DFT results

Task: estimate the r²SCAN result for rutile GeO2 (P42/mnm) containing 1.5×10²¹ cm⁻³ substitutional Cl on O sites (2.08% site fraction) (regularly spaced neutral dopants, constrained to the pristine r2SCAN cell, no SO coupling) (remark: the same calculation in HSE06 missed its lab check).
Answer: Fermi level with the valence band maximum set to zero 3.700 eV, optical band gap widening 1.483 eV, electron Drude effective mass 0.495 m_e and unscreened free-carrier plasma energy 2.04 eV

Task: estimate the r²SCAN result for Ga:CdSe in the wurtzite (P6₃mc) structure at [Ga] = 4.9×10²⁰ cm⁻³, i.e. 2.78% of the Cd sites (neutral dopants in a periodic supercell, lattice constants fixed at the undoped r2SCAN+rVV10 values, without SOC) (remark: the same calculation in HSE06 missed its lab check).
Answer: Fermi level with the valence band maximum set to zero 2.092 eV, optical band gap widening 1.113 eV, electron Drude effective mass 0.351 m_e and unscreened free-carrier plasma energy 1.39 eV

Task: estimate the HSE06 on r²SCAN geometries result for MgZnO2 (Pmc21) with F on 3.12% of the O sites (1.3×10²¹ cm⁻³) (ordered alloy, periodic array of neutral dopants, site beside 2 Mg and 2 Zn, at the undoped r2SCAN lattice, site symmetry m, no spin-orbit coupling) (remark: this method missed its lab check; another form is close in energy, and other methods may prefer it).
Answer: Fermi level with the valence band maximum set to zero 4.742 eV, optical band gap widening 0.913 eV, electron Drude effective mass 0.484 m_e and unscreened free-carrier plasma energy 1.94 eV

Q: What does LAK on r²SCAN geometries give for MgZnO2 (Pmc2₁) with 12.5% Ce substitution for Zn (2.6×10²¹ cm⁻³) (ordered alloy, neutral dopants in a periodic supercell, undoped r2SCAN lattice parameters, without SOC) (remark: the same calculation in HSE06 missed its lab check)?
A: The Fermi level with the valence band maximum set to zero is 4.438 eV and the optical band gap widening is 1.608 eV.